According to HSE06, ordered Mg1.5Zn0.5AgF5 in Cm, No. 8 has a formation energy referenced to the Cmcm phases of Mg2AgF5 and Zn2AgF5 of 0.122 meV per atom.